DFT results

r²SCAN+SOC run on Co₃NiP₄ (Pm), gold-on-cobalt substitution (site 1 of 3), 1 in every 12 substituted finished: density of states within about 0.4 eV of the Fermi level = 0.519 states/eV per atom